Computed values

| crystal | space group | case | measured | method | remark | ionization potential [eV] |
|---|---|---|---|---|---|---|
| HgMg₂S₃ | #43 | (010) surface, 12.1 Å slab | - | HSE06 hybrid DFT | - | 6.89 |
| PbSn4Se5 | C2/m | (100) surface, 12.2 Å film | - | SG4 | doubtful: the cells may differ in a second way, such as a distortion that only some of them made, so their differences needn't come from the stated change | 4.87 |
| As₂Ga₅P₃ | #8 | (010) surface, 7.8 Å slab | - | r2SCAN meta-GGA | - | 5.45 |
| AuLaSn | #216 | (110) surface, 4.9 Å slab | - | DFT-LDA | - | 3.50 |
| CdI₂ | #166 | 2D form, 3L | - | r2SCAN+D3(BJ) | - | 6.62 |
| Zn2OSe | I-42d | (110) surface, 7.2 Å film | - | HSE12 | - | 6.53 |
| Cd₂SeTe | #26 | (110) surface, 11.5 Å slab | - | BLYP | - | 5.21 |
| CuPS | Pnma | (010) surface, 5.3 Å film | - | HSE06 hybrid DFT | - | 5.47 |
| HgMgS₂ | #166 | (11-20) surface, 7.9 Å slab | - | GGA-PBEsol | - | 6.06 |
| Br₂HK | #194 | (11-20) surface, 7.7 Å slab | - | r2SCAN meta-GGA | - | 6.48 |
| CsCuSe | #63 | (100) surface, 5.4 Å slab | - | HSE06 hybrid DFT | - | 2.91 |
| F₆RuTl | #166 | (11-20) surface, 7.7 Å slab | - | DFT-LDA | - | 7.77 |
| CsAuSe3 | C2/c | (110) surface, 11.0 Å film | - | HSE06 hybrid DFT | - | 5.56 |
| Pt₄S₃Se₅ | - | 2D form | - | DFT-LDA | doubtful | 5.96 |
| Al₅PSb₄ | #160 | (11-20) surface, 8.5 Å slab | - | HSE06 hybrid DFT | - | 5.42 |
| Hf₄SSe₆Te | #8 | 2D form, 1-layer | - | HSE06+D3 | - | 5.65 |
| Al₃As₂GaSb₂ | #156 | (11-20) surface, 8.3 Å slab | - | GGA-PBEsol | - | 5.13 |
| Cd₂HgTe₃ | #44 | (010) surface, 13.8 Å slab | - | r2SCAN meta-GGA | - | 5.28 |
| TeZn | #166 | 2D form, 3L | TeZn (phase not stated): ionisation energy 5.76 eV (photothreshold) | rVV10 | - | 5.17 |
| GaIn₃S₂Se₂ | #6 | 2D form, 1-layer | - | DFT-LDA | doubtful | 6.36 |
| IrKS₂ | #164 | (11-20) surface, 11.0 Å slab | - | HSE12+SOC | - | 4.02 |
| MoSe₄Ta | - | 2D form | - | r2SCAN meta-GGA | - | 5.57 |
| CdPb₅S₆ | #12 | (100) surface, 10.1 Å slab | - | GGA-PBEsol | - | 5.37 |
| Br₂Cl₄K₂S | #87 | (101) surface, 22.7 Å slab | - | HSE06 hybrid DFT | - | 6.61 |